First-principles data

a-Al3O3N, reaction Al-N + H2 → Al-H + H-N of one molecule with one Al-N bond, for a representative 1.85 Å bond between the Al under attack (bound to 2 O, 2 N) and the leaving-group N (bound to 4 Al, at 85°, 107° and 125° to the bond) / rev-vdW-DF2 on r²SCAN+rVV10 geometries (remark: barely checked against measurements; a learned potential made the glass; other bonds change too; probably about 0.2 eV too low, to judge by coupled cluster on molecules; the search is unsure in glasses with a metal; includes the molecule's move from another atom, where it may react more easily; the attacked bond doesn't fully break) / activation energy relative to the molecule's lowest-energy state next to the bond 1.09 eV
H-terminated Ge(110) (one H per surface Ge atom), etch step (*Ge)(*GeH)2Ge(OH) + H2O(g) + H2O(g) → (*Ge)(*GeH)Ge(OH)2 + *GeH2 + H2O(g) (H2O breaking the Ge-Ge chain bond, with a second H2O as the proton's relay), cell area 1.36 nm² / HSE06-D3(BJ)//r²SCAN+rVV10 (remark: r2SCAN+rVV10 missed its lab check on barriers; a lower path may exist) / E_a (from the adsorbed state) 2.51 eV / TS energy relative to isolated reactants 1.70 eV / reverse barrier from the adsorbed products 0.98 eV
Si0.5Ge0.5(100), OH-terminated Si and H-terminated Ge in each dimer, on alternate sides of the row, etch step (*GeH)(*Si)2Si(OH) + HBr(g) → (*GeH)(*Si)SiBr(OH) + *SiH (HBr breaking the Si-Si back bond), initial Si coordination: O at 1.66, Si at 2.35, Si at 2.37, Ge at 2.47 Å, lateral cell area 1.22 nm² / ωB97M-V//r²SCAN+rVV10 (remark: r2SCAN+rVV10 missed its lab check on barriers; a lower path may exist; one random arrangement of the alloy; other bonds change too) / E_a from the adsorbed state 1.39 eV / transition state energy with respect to the separated reactants 1.02 eV / reverse reaction barrier 1.66 eV
hydrogenated amorphous silicon (a-Si:H) containing 10% hydrogen (H12Si108 supercell), reaction Si-H + HBr → Si-Br + H2 of one molecule with one Si-H bond, one typical site, bond length 1.5 Å, first shell of attacked Si: H 1.50 Å, Si 2.33 Å, Si 2.35 Å, Si 2.48 Å, first shell of leaving H: 1 Si / r²SCAN on r²SCAN+rVV10 geometries (remark: barely checked against measurements; a learned potential made the glass; probably about 0.2 eV too low, to judge by coupled cluster on molecules) / activation energy relative to the molecule's lowest-energy state next to the bond 0.08 eV
hydroxylated HfO2(-111) of the monoclinic phase, with 2.3 terminal and 2.3 bridging OH groups per nm², reaction O-H* + InCp → O-In* + CpH (first ligand exchange), cell area 1.31 nm² / HSE06-D3(BJ)//r²SCAN+rVV10 (remark: r2SCAN+rVV10 missed its lab check on barriers; other bonds change too) / activation energy E_a measured from the adsorbed state 0.84 eV / TS energy relative to isolated reactants -0.10 eV / reverse barrier from the adsorbed products 0.56 eV / effective activation barrier E_eff (maximum height of any state above any preceding state, desorption included) 0.95 eV
β-ZrF4(100), ligand transfer F* + Zn(CH3)2 → CH3* + ZnF(CH3), which hands CH3 to a top Zr atom (originally bonded to 6 F), 1.54 nm² cell / r²SCAN+rVV10 (remark: this method missed its lab check on barriers; the saddle covers only part of the step; the saddle may be that of another motion) / E_a from the adsorbed state 0.07 eV / transition state energy with respect to the separated reactants -0.59 eV / reverse barrier from the adsorbed products 0.13 eV / max_(i<j) (E_j − E_i) along the reaction path, including desorption 1.96 eV
amorphous SiO2 with 4.1 OH/nm², reaction O-H* + O-SiHCl2* → (O)2SiHCl* + HCl (later ligand exchange; following O-H* + SiHCl3 → O-SiHCl2* + HCl; the grafted Si is bonded to one O of the surface), 1.45 nm² supercell / ωB97M-V//r²SCAN+rVV10 (remark: r2SCAN+rVV10 missed its lab check on barriers; one patch of a glass that a learned potential made) / forward barrier, highest climb from a minimum to a saddle point 1.16 eV / reverse activation barrier, largest minimum-to-saddle rise 1.23 eV
(100) facet of LiF, ligand transfer F* + Al(C2H5)3 → C2H5* + AlF(C2H5)2, which hands C2H5 to a top Li atom (originally bonded to 5 F), 1.18 nm² supercell / HSE06-D3(BJ)//r²SCAN+rVV10 (remark: r2SCAN+rVV10 missed its lab check on barriers; a higher saddle may lie on the way; a lower path may exist; the saddle covers only part of the step) / E_a from the adsorbed state 2.39 eV / transition state energy with respect to the separated reactants 0.88 eV / reverse barrier height referenced to an intermediate 1.42 eV / max_(i<j) (E_j − E_i) along the reaction path, including desorption 3.01 eV
otherwise H-covered Ge(001) with a (2×1) reconstruction, reaction GeCl4(g) → GeCl3* + Cl* (dissociative adsorption; GeCl3 goes to the Sn atom and Cl to the Ge atom) at neighbouring atoms of two dimers in one row (bare Ge and bare Sn), 2.56 nm² supercell / r²SCAN+rVV10 (remark: this method missed its lab check on barriers; a lower path may exist) / E_a from the adsorbed state 0.34 eV / E_TS relative to separated reactants -0.14 eV / E_a,rev 2.26 eV / max(E_j − E_i) over all states i and later states j of the reaction path 0.34 eV
AlN(10-10) with NH2 and H coadsorbed on all surface Al and N sites, respectively (one per site), reaction N-AlMe(OiPr)* + NH2 → N-Al(OiPr)(CH2)* + NH3 (hydrogen abstraction by a radical; following N-H* + AlMe2(OiPr) → N-AlMe(OiPr)* + CH4; the grafted Al is bonded to one N and one NH2 of the surface), cell area 0.93 nm² / rev-vdW-DF2//r²SCAN+rVV10 (remark: not checked against measurements) / activation energy E_a measured from the adsorbed state 0.27 eV
monoclinic-phase ZrO2(-111) after hydroxylation, with 2.3 nm⁻² terminal OH, 2.3 nm⁻² bridging OH and 2.3 nm⁻² H2O, etch step *Zr + *OH + HF(g) + HF(g) → *Zr-F + HF(g) + H2O(g) (HF turning OH into H2O, with a second HF as the proton's relay), cell area 1.33 nm² / HSE06-D3(BJ)//r²SCAN+rVV10 (remark: not checked against measurements; a higher saddle may lie on the way; a lower path may exist; the saddle covers only a later part of the step) / ΔE‡ relative to the initial state of the path 0.31 eV / TS energy relative to isolated reactants -1.59 eV / ΔE_overall (maximum of later-state minus earlier-state energy, incl. desorption) 1.43 eV
amorphous Al2O3 with 7.2 OH/nm², reaction O-H* + AlMe3 → O-AlMe2* + CH4 (first ligand exchange), 1.11 nm² supercell / r²SCAN+rVV10 (remark: this method missed its lab check on barriers; one patch of a glass that a learned potential made) / E_a from the adsorbed state 0.34 eV / E_TS relative to separated reactants -1.53 eV / reverse barrier from the adsorbed products 2.05 eV
OH/NH-terminated β-Si3N4(0001) (6.0 OH/nm², 6.0 NH/nm²), etch step (*N)Si(OH)3 + H2O(g) → *NH + Si(OH)4(g) (H2O breaking the last Si-N back bond; once the site has reacted with 2 H2O), cell area 1.50 nm² / rev-vdW-DF2//r²SCAN+rVV10 (remark: r2SCAN+rVV10 missed its lab check on barriers; the reference surface relaxed to a lower form; the surface is metastable, as it has a lower form) / E_a (from the adsorbed state) 1.80 eV / TS energy relative to isolated reactants 1.18 eV / reverse barrier from the adsorbed products 2.28 eV
hydrogen-terminated diamond(100) (2×1), a single H on every dimer atom, etch step (*C)2CH2 + H(g) → (*C)CH3 + *C• (H• breaking the C-C back bond; once the site has reacted with 1 H2), 1.01 nm² supercell / ωB97M-V//r²SCAN+rVV10 with a CCSD(T) cluster correction (remark: this method missed its lab check on barriers; semilocal DFT tends to lower or remove radicals' barriers) / E_a from the adsorbed state 1.64 eV / transition state energy with respect to the separated reactants 1.64 eV / reverse reaction barrier 1.54 eV / largest cumulative energy rise between any state and a later one on the reaction pathway 1.64 eV
a-Zn2SiO4, reaction Si-O + H2 → Si-H + H-O of one molecule with one Si-O bond, for the bond with the lowest-lying transition state identified / rev-vdW-DF2 on r²SCAN+rVV10 geometries (remark: barely checked against measurements; a learned potential made the glass; probably about 0.2 eV too low, to judge by coupled cluster on molecules; the search is unsure in glasses with a metal; reducing the cations instead may be far more favourable; a higher saddle may lie on the way; includes the molecule's move from another atom, where it may react more easily) / activation energy relative to the molecule's lowest-energy state next to the bond 0.95 eV
Ir(111), with a quarter layer of O in fcc hollows (2×2), reaction Ru(EtCp)2 → Ru(EtCp)* + EtCp* (dissociative adsorption), 1.02 nm² cell / rev-vdW-DF2//r²SCAN+rVV10 (remark: r2SCAN+rVV10 missed its lab check on barriers; a higher saddle may lie on the way; a lower path may exist; the saddle covers only part of the step) / E_a from the adsorbed state 1.01 eV / E_TS relative to separated reactants -0.37 eV / E_a,rev 0.67 eV / max(E_j − E_i) over all states i and later states j of the reaction path 1.01 eV